Crystal & Case & Method & Remark & Result \\
\hline
first transition state in aqueous cleavage of the Si-N bond of Si(NHSiH3)2(NH2)-NHSiH3 (cluster model of silicon nitride) by HF with H3PO4 & 3 further explicit waters, etchant at 1 mol/L, its parts already together, associative path; at this point: Si-F forms and H transfer & B3LYP-D4/C-PCM & - & internuclear distance of the scissile Si–N bond to the leaving group 1.729 Å; modulus of the imaginary frequency ω_i 63 cm⁻¹; length of the forming Si–F bond 2.649 Å; angle between the incoming and leaving groups at the reaction center 75 degrees \\
first transition structure in the reaction where H3PO4 cleaves the Si–N bond of Si(NH2)2(OH)–NHSiH3 (a molecular model of silicon nitride) in water & 4 further explicit waters, etchant at 1 mol/L, associative path; at this point: Si-O forms & B3LYP-D4/C-PCM & the vibrations don't confirm a saddle & internuclear distance of the scissile Si–N bond to the leaving group 1.699 Å; modulus of the imaginary frequency ω_i 19 cm⁻¹; length of the forming Si–O bond 2.779 Å; angle between the incoming and leaving groups at the reaction center 79 degrees \\
first TS of aqueous water attack cleaving the Si-N bond of the silicon nitride model cluster Si(NH2)3-NH2 & 4 further explicit waters, in pure water, associative path; at this point: Si-O forms & B3LYP-D4/C-PCM & - & internuclear distance of the scissile Si–N bond to the leaving group 1.722 Å; modulus of the imaginary frequency ω_i 112 cm⁻¹; length of the forming Si–O bond 2.585 Å; angle between the incoming and leaving groups at the reaction center 79 degrees \\
sixth intermediate in the aqueous cleavage of the Si-N bond of Si(NH2)2(OH)-N(SiH3)2 (a cluster model of silicon nitride) by HF with H3PO4 & 3 further explicit waters, etchant at 1 mol/L, its parts already together, associative path; at this point: adduct & B3LYP-D4/C-PCM & - & internuclear distance of the scissile Si–N bond to the leaving group 2.009 Å; d(Si–F) of the new bond 1.708 Å; entering group–reaction centre–leaving group bond angle 88 degrees \\
intermediate 2 for water attack cleaving the Si–N bond of SiF3–NHSiH3, a cluster model of silicon nitride, in aqueous solution & 2 further explicit waters, in pure water, associative path; at this point: adduct & B3LYP-D4/C-PCM & - & internuclear distance of the scissile Si–N bond to the leaving group 1.749 Å \\
SiF3-NHSiF3 dissolved in water & before the bond indicated by the dash is attacked & B3LYP-D4/C-PCM & - & internuclear distance of the scissile Si–N bond to the leaving group 1.685 Å \\
first transition state in the aqueous cleavage of the Si-N bond of Si(NHSiH3)(NH2)2-NHSiH3 (a cluster model of silicon nitride) by F⁻ with NH4⁺ & 3 further explicit waters, etchant at 1 mol/L, its parts already together, associative path; at this point: Si-F forms & B3LYP-D4/C-PCM & - & internuclear distance of the scissile Si–N bond to the leaving group 1.731 Å; modulus of the imaginary frequency ω_i 124 cm⁻¹; length of the forming Si–F bond 2.229 Å; angle between the incoming and leaving groups at the reaction center 81 degrees \\
third intermediate in the aqueous cleavage of the Si-N bond of Si(OH)3-NHSiH3 (a cluster model of silicon nitride) by F⁻ & 6 further explicit waters, etchant at 1 mol/L, associative path; at this point: adduct & B3LYP-D4/C-PCM & - & internuclear distance of the scissile Si–N bond to the leaving group 2.110 Å; d(Si–F) of the new bond 1.718 Å; entering group–reaction centre–leaving group bond angle 172 degrees \\